DFT results

Formula, Symmetry, System, observed, Method, Remark, Result
AsF5, "I4/m, tetragonal", +1% biaxial strain parallel to (001), -, rev-vdW-DF2, doubtful, lattice parameter a 6.508 Å; average nearest-neighbour interatomic distance 1.775 Å; minimum first-shell distance around F 1.743 Å
HfMg4N4, "P-43m, cubic", -, -, GGA-PBE, -, electron effective mass 0.35 m_e
h-ScN, "P63/mmc, hexagonal", -, ScN (Fm-3m): band gap = 0.9 eV, HSE06, -, calculated band gap E_g 1.52 eV
SnMg2SiAs4, "C2, monoclinic", -, -, revTPSS, -, directionally averaged hole effective mass (harmonic mean) 0.208 m_e
high quartz (SiO2), -, -, "a = 5.01, c = 5.47 Å (high quartz (hexagonal), high-temperature form), density = 2.533 g/cm³ (β-quartz)", GGA-PBEsol, -, lattice parameter a 5.086 Å; unit-cell edge length c 5.566 Å; ρ 2.400 g/cm³; average nearest-neighbour interatomic distance 1.617 Å
MnAuNiIn, P-43m, -, -, PET-OMat-S (machine-learned potential), -, Voigt–Reuss–Hill shear modulus 17.59 GPa; Hill Young's modulus E_H 50.04 GPa; highest Γ-point phonon frequency of the simulation cell 233.2 cm-1; energy difference ΔE with respect to the F-43m ordered configuration 2.450 meV/atom
beta-Zn2P2O7, C2/m, -, -, GGA-PBE, -, directionally averaged hole effective mass (harmonic mean) 1.419 m_e
InCdGaO4, "R3m, rhombohedral", at 7.5 GPa, -, r²SCAN, without LO-TO splitting, top zone-centre optical mode 662 cm-1
ReMoW2Se8, "Pm, monoclinic", -, -, r2SCAN+rVV10, -, volume 21.3 A^3/atom
Ga5InP6, "Cm, monoclinic", -, -, GW (G0W0@PBE), -, calculated band gap E_g 1.85 eV
Cd2SeTe, P3m1, -1% biaxial strain in the (11-20) plane, -, PET-MAD-S 1.6 (machine-learned potential), -, volume 31.7 A^3/atom
NiFe7, "C2/m, monoclinic", -, -, LDA (VWN), -, electronic DOS in a window of about ±0.2 eV centered on the Fermi energy 1.034 states/eV per atom; spin polarisation near the Fermi level 0.49 %; max. atomic spin moment m_s 2.450 Bohr magnetons